DFT results

HSE06 predicts that a Si vacancy near the interface of SiO2 on Si(001) under 1.5% biaxial compression (Si side of interface 1, 2.1 Å in, site bound to 4 Si) (remark: one site in one model; this method missed its lab check) has a vertical charge transition level above the Si VBM (charge +1 → 0) of 0.69 eV, a reorganisation energy released in charge state 0 after vertical charge transition from +1 of 0.32 eV, a vertical charge transition level above the Si VBM (charge 0 → +1) of 0.09 eV, a reorganisation energy released in charge state +1 after vertical charge transition from 0 of 0.28 eV and a mass-weighted atomic displacement on charge capture or emission, ΔQ (+1/0) of 2.7 amu^½ Å.